DFT results

*CH$_3$CH → *CH$_2$CH + *H over Mo(110)
functional: rev-vdW-DF2
remark: not checked against measurements
reaction energy (each species adsorbed separately): -0.67 eV